1. amorphous phase of InGaZnO4 (3 K/ps quench), In atom (bonded to 4 O; 2.58 Å from the defect) at interstitial H (charge -1; as a hydroxyl; nearest metals Ga at 2.5 Å, Zn at 2.5 Å, In at 2.6 Å, In at 2.6 Å and Zn at 3.3 Å): HSE06 on r²SCAN geometries (remark: such values missed their lab check, which had only other elements; a learned potential made the glass; it may ionize in a larger cell; metals trap two of the electrons, and in HSE06 such forms are almost never as stable as charge +1) quadrupole coupling C_Q of ¹¹⁵In -173 MHz
2. amorphous In-Ga-Zn oxide (In:Ga:Zn = 10:1:1), In atom (bonded to 6 O; 3.26 Å from the defect) at interstitial H (charge -1; as H on metal; nearest metals Zn at 1.8 Å, In at 2.0 Å, In at 2.1 Å, Zn at 3.2 Å and In at 3.3 Å): LAK on r²SCAN geometries (remark: such values missed their lab check, which had only other elements; a learned potential made the glass; usually not the lowest form at this charge) quadrupole coupling C_Q of ¹¹⁵In 150 MHz